First-principles data

With r2SCAN+D3(BJ), we obtain for chalcopyrite copper aluminum diselenide [I-42d] a m$_{e}$* of 0.15 m0.
Calculations on SrY2Se2S2 [P2/m] (1 + 1 superlattice) with GGA-PBEsol (remark: doubtful) yield a m$_{e}$* of 0.41 m0.
Calculations on MgZnS$_{2}$ [P3m1] (2/2 superlattice) with r2SCAN+rVV10 yield a m$_{e}$* of 0.23 m0.
With r2SCAN meta-GGA, we obtain for Ag$_{2}$InGaO$_{4}$ [P2/m] (1/1 superlattice) a m$_{e}$* of 0.32 m0.
Calculations on BaMgBiH [P4/nmm] with HSE06 hybrid DFT yield a m$_{e}$* of 0.32 m0.
With GGA-PBEsol, we obtain for cubic calcium metasilicate perovskite [Pm-3m] a m$_{e}$* of 0.38 m0.
With r2SCAN meta-GGA, we obtain for LiHg$_{2}$InS$_{4}$ [I-4] a m$_{e}$* of 0.18 m0.
With HSE06 hybrid DFT, we obtain for chalcopyrite MgGeSb$_{2}$ a m$_{e}$* of 0.07 m0.
Calculations on MgPb$_{2}$SnSe$_{2}$S$_{2}$ [P2$_{1}$/m] (2/2 superlattice) with r2SCAN meta-GGA yield a m$_{e}$* of 0.26 m0.
Calculations on Al$_{2}$Te$_{3}$ (aluminum telluride) [I4$_{1}$md] with r2SCAN meta-GGA yield a m$_{e}$* of 0.40 m0.
Calculations on CuPN2 [I-42d] with r2SCAN meta-GGA yield a m$_{e}$* of 0.41 m0.
Calculations on YBiO$_{3}$ [P3m1] (1/1 superlattice) with MS1 yield a m$_{e}$* of 0.50 m0.
Calculations on SrCaMgH$_{6}$ [P-3m1] (2/2 superlattice) with GGA-PBEsol (remark: doubtful) yield a m$_{e}$* of 0.41 m0.
With r2SCAN meta-GGA, we obtain for CsPbP [R3m] a m$_{e}$* of 0.30 m0.
Calculations on delafossite AgScO2 [R-3m] with GGA-PBEsol yield a m$_{e}$* of 0.59 m0.
Calculations on rhombohedral potassium niobate with r2SCAN meta-GGA yield a m$_{e}$* of 0.79 m0.
Calculations on ScInN$_{2}$ [Cmmm] (1/1 superlattice) with DFT-LDA yield a m$_{e}$* of 0.33 m0.
With r2SCAN meta-GGA, we obtain for MgSiO3 post-perovskite [Cmcm] a m$_{e}$* of 0.39 m0.
With r2SCAN meta-GGA, we obtain for CuCNSe [R3m] a m$_{e}$* of 0.54 m0.
When KTaO3 (Pm-3m) is measured, the electron mass is 0.8 m_e (perovskite, density-of-states, Seebeck coefficient). Calculations on cubic perovskite potassium tantalate with MS0 yield a m$_{e}$* of 0.41 m0.
With r2SCAN meta-GGA, we obtain for CaO$_{2}$ (calcium peroxide) [I4/mmm] a m$_{e}$* of 1.33 m0.
With GGA-PBEsol, we obtain for α-cristobalite GeO2 [P41212] a m$_{e}$* of 0.45 m0.
Calculations on Rb2SrCaP2 [P-4m2] with BEEF-vdW yield a m$_{e}$* of 0.27 m0.
Calculations on monoclinic Ca2 Cu2 La1 Sc1 Se6 [#6] (superlattice period 1 + 1) with r2SCAN meta-GGA (remark: doubtful) yield a m$_{e}$* of 0.57 m0.
Calculations on SrYO$_{2}$Br [I4mm] with r2SCAN meta-GGA yield a m$_{e}$* of 0.46 m0.
With r2SCAN meta-GGA, we obtain for NbIrSi [F-43m] a m$_{e}$* of 0.23 m0.
With r2SCAN meta-GGA, we obtain for RbTlK$_{2}$Cd$_{2}$O$_{4}$ [P4mm] (1/1 superlattice) a m$_{e}$* of 1.10 m0.
Calculations on La2AgAuO4 [P2] (2 + 2 superlattice) with PBEsol+D3(BJ) yield a m$_{e}$* of 0.76 m0.
Calculations on RbGaS2 [Ama2] with GGA-PBEsol yield a m$_{e}$* of 0.34 m0.
With HSE06 hybrid DFT, we obtain for KZrO$_{3}$ [C2/m] a m$_{e}$* of 1.04 m0.
With LDA+U, we obtain for Sr2MnZnO2SeS [P3m1] (1 + 1 superlattice) a m$_{e}$* of 0.20 m0.
Calculations on CsSrSb [P4/nmm] with mBJ (remark: doubtful) yield a m$_{e}$* of 0.84 m0.